{"compound": "initially bare Si(100), with buckled dimers (p(2×2)), after adding 10.2 Cl per nm²", "system": "one impact of a neutral 35 eV Ar atom, incident along the normal, on a line that passes 1.55 Å from Cl 0.7 Å below the top and 1.81 Å from Cl 1.9 Å below the top, slab at 0 K, depths below the host's highest atom, negative above it", "method": "r2SCAN molecular dynamics", "remark": "one trajectory, not a mean", "increase in potential energy at t = 1 fs [eV]": -0.02, "increase in potential energy at t = 6 fs [eV]": 0.05, "increase in potential energy at t = 11 fs [eV]": 0.64, "increase in potential energy at t = 16.1 fs [eV]": 3.10, "increase in potential energy at t = 21.5 fs [eV]": 6.65, "increase in potential energy at t = 27.4 fs [eV]": 6.44}
{"compound": "β-Si3N4(0001) surface with 6.0 F and 6.0 NH per nm²", "system": "C atom (bonded to 3 H and Al; one of 2 alike) of intact adsorbed AlMe2Cl, surface coverage 0.67 nm⁻²", "method": "r2SCAN on r2SCAN+rVV10 geometries", "C Bader charge (ground state) [e]": -0.76, "q_Bader(C) with the core hole (hole charge included) [e]": -1.37, "core-hole-induced increase in the adsorbate's Bader electron count (overestimates CT)": 0.05, "highest minus lowest initial-state C 1s core-level shift (CLS) among like atoms [eV]": 0.06}
{"compound": "amorphous In-Ga-Zn-O (In:Ga:Zn = 3:1:1)", "system": "In atom (bonded to 5 O at 2.08 to 2.16 Å), quenched, defect-free, sample ID 8", "method": "HSE06 on r2SCAN geometries", "remark": "such values missed their lab check, which had only other elements; a learned potential made the glass", "¹¹⁵In nuclear quadrupole coupling constant (C_Q) [MHz]": 219}
{"compound": "metallic rhodium (Rh)", "space_group": "Fm-3m", "system": "Ir randomly substituted for Rh, c = 25.0/100 per lattice site", "method": "DFT (PBEsol)", "smallest nearest-neighbour separation between iridium atoms [Å]": 2.66, "shortest Ir–Rh distance [Å]": 2.66, "smallest nearest-neighbour separation between rhodium atoms [Å]": 2.66}
{"compound": "IGZO (InGaZnO4)", "space_group": "P2/m", "system": "defect pair of Al incorporated on the Ga sublattice and a F interstitial defect, cation-ordered structure, total magnetic moment 1 μB for q = 0 and 0 μB for q = -1", "method": "HISS + one-dimensional multiphonon theory with HSE06 coupling", "remark": "the carrier changes its orbital on the way; depends on where the coupling is taken; such values missed their lab check badly, and real capture can be far faster", "electron-capture cross section of the 0 charge state at 300 K, direct multiphonon process [cm²]": 1.5e-18}
{"compound": "otherwise H-covered Ge(001)-2×1", "system": "reaction SiHCl3(g) → SiHCl2* + Cl* (dissociative adsorption; SiHCl2 goes to the Ge atom and Cl to the Sn atom) at neighbouring atoms of two dimers in one row (bare Ge and bare Sn), 2.56 nm² cell", "method": "HSE06-D3(BJ)//r2SCAN+rVV10", "remark": "not checked against measurements", "pre-reaction adsorption energy, negative when bound [eV]": -0.69, "E(product) − E(separated reactants) [eV]": -1.89}
{"compound": "HfSiO4", "space_group": "I41/amd", "system": "Si on Hf's site next to interstitial H, charge +2, spin 1/2, about C1 symmetry, nucleus: H with 1 O at 0.98 Å, part of the defect, 2.79 Å from the atom with the most spin", "method": "HSE06 hybrid DFT", "smallest-magnitude principal value of the ¹H hyperfine tensor [MHz]": -1.87, "intermediate-magnitude principal value of the ¹H hyperfine tensor [MHz]": -3.36, "strongest principal component of the ¹H hyperfine interaction [MHz]": 5.48}
{"compound": "the gas-phase dissociative electron attachment e⁻ + Hdmamp → dmamp⁻ + H", "system": "parent molecule: 1-dimethylamino-2-methyl-2-propanol, dmamp: 1-dimethylamino-2-methyl-2-propoxyl radical", "method": "CCSD(T)//ωB97X-D3(BJ)", "remark": "not checked against measurements", "thermodynamic threshold energy at 0 K [eV]": 2.49}
{"compound": "gaseous NbCl4(OiPr)⁺", "system": "doublet, cation of: tetrachloro(isopropoxo)niobium", "method": "ωB97X-D3(BJ)", "remark": "the ion is at best metastable", "net Hirshfeld charge on the Nb atom [e]": 0.84, "minimum Hirshfeld charge on a single Cl atom [e]": -0.06, "most positive stockholder (Hirshfeld) charge of any Cl atom [e]": 0.04, "net Hirshfeld charge on the OiPr ligand [e]": 0.19, "Hirshfeld N_α − N_β for the Nb atom": 0.01, "minimum Cl atomic spin population (Hirshfeld)": 0.00}
{"compound": "monoclinic zirconium oxide", "space_group": "P21/c", "system": "N interstitial defect, M_tot = 1 μ_B at q = -2, M_tot = 0 μ_B at q = -3", "method": "HSE06 hybrid DFT", "remark": "one charge is never the lowest (negative U)", "configuration-coordinate difference ΔQ between the q = -2 and q = -3 equilibrium geometries [amu^½ Å]": 5.56, "largest shift in atomic position between the relaxed -2 and -3 charge states [Å]": 0.45}
{"compound": "SiH(CH3)3* → Si(CH3)3* + H* on Ir(111) with 1.9 hfac ligands per nm² preadsorbed", "system": "1.61 nm² cell, hfac: hexafluoroacetylacetonate", "method": "RPBE//rev-vdW-DF2", "remark": "the reactant is unbound in this method, so this means little", "intrinsic activation energy of the surface step, from the adsorbed reactant [eV]": 0.10}
{"compound": "substrate-free ZrO2 film 6 cation layers thick, cut parallel to the (001) plane of the monoclinic P21/c crystal", "system": "2×1 supercell, non-passivated, 1 Al_Zr and 1 F_O in each 54 Å² cell, dopants placed in the outermost cation layer", "method": "r2SCAN+rVV10", "remark": "not checked against measurements; the k-mesh can miss a band edge", "dopant-side surface ionization potential [eV]": 8.45, "ionization energy at the surface far from the dopants [eV]": 8.11, "electron affinity χ on the dopant side [eV]": 4.17, "electron affinity (E_vac − E_C), far face [eV]": 3.83, "calculated bandgap energy (counting any surface states) [eV]": 4.27}
{"compound": "bixbyite indium sesquioxide", "system": "defect pair of Al incorporated on the In sublattice and N incorporated on the O sublattice, net charge +2, electron spin 1/2, host In site with 6 bonds to O averaging 2.19 Å, symmetry close to C1", "method": "DD-PBE0 on HSE06 geometries", "spin population summed over all Al atoms [electrons]": 0.00, "spin population summed over all In atoms [electrons]": 0.02, "spin population summed over all N atoms [electrons]": 0.71, "spin population summed over all O atoms [electrons]": 0.27}
{"compound": "substitutional Ti on the Al sublattice at the NiAl(110)/N-terminated wurtzite AlN(000-1) coincidence interface", "system": "lowest-energy site, one solute atom per 0.93 nm², 8:11 surface unit cell match, twist angle 12.4°, AlN strain 3.7% and -2.7%", "method": "r2SCAN meta-GGA", "remark": "an idealized interface, with no sites tried inside the AlN", "smallest Ti-N spacing around the Ti solute [Å]": 2.16, "smallest Ti-Ni spacing around the Ti solute [Å]": 2.34, "smallest Ti-Al spacing around the Ti solute [Å]": 2.63, "Q_Bader(Ti solute) [e]": 1.54, "volume of the Voronoi polyhedron around the Ti solute [Å^3]": 11.7}
{"compound": "bare ZrN(100)", "system": "ordered monolayer of the amine C6H7N (R-NH2 → RNH2*, R = phenyl), 3.82 molecules per nm², 2 per cell", "method": "r2SCAN+rVV10 on rev-vdW-DF2 geometries", "remark": "not checked against measurements", "energy of reaction per attached molecule starting from the unfunctionalised substrate and the gas (negative if downhill) [eV]": -1.37, "work function of the surface without the monolayer [eV]": 2.29}
{"compound": "Ca-doped layered hexagonal ZnS (4.17% of cation sites, layers held flat)", "system": "relaxed lattice parameters and positions (zero stress), one Zn46Ca2S48 SQS, no configurational averaging", "method": "HSE06 on r2SCAN+rVV10 geometries", "remark": "this method missed its lab check", "calculated bandgap energy (counting any defect levels) [eV]": 2.65}